amorphous HfO2 (6.7 F nm⁻²), reaction Hf(NMe2)4* → Hf vacancy + Hf(NMe2)4(g) at a top Hf atom (originally bonded to 5 F and 1 O), A = 1.19 nm² per surface cell by HSE06-D3(BJ)//r²SCAN+rVV10 (remark: not checked against measurements; a state may be metastable; one patch of a glass that a learned potential made; the surface is metastable, as it has a lower form) → desorption energy of the etch product 3.76 eV
aqueous conversion of [Hf(CH3O3S)(OH)3(H2O)2] (distorted octahedral, singlet, ligand bound by 1 sulfuryl O) to [Hf(CH3O3S)(OH)3(H2O)] (octahedral, singlet, ligand bound by 2 sulfuryl O), balanced by liquid water; ligand, in any protonation state: methanesulfonate by ωB97M-V/SMD//B3LYP-D4 with no outer waters (remark: not checked against measurements) → standard Gibbs energy change at 25 °C 15.8 kJ/mol